Calculated properties

1. Ge (germanium), Al_Ge–N_Ge pair, experimental lattice constants, q = 0, C_3v point group: hybrid DFT (HSE06) bond length N-Al (at the defect, 64-site cell, one k-point) 2.019 Å